Within r2SCAN+D3(BJ), CaCdSn2O6 (Imm2, No. 44) is found to have a static dielectric constant ε0 of 25.5.